Calculated properties

With MS-B86bl, we obtain for In8Sn (space group I4/mmm) a calculated energy band gap of 0.00 eV.
Calculations on a (010)-oriented surface of titanium tungsten boride (TiWB$_{2}$) (space group #26) (4.5 Å thick film) with BLYP yield a calculated energy band gap of 0.00 eV.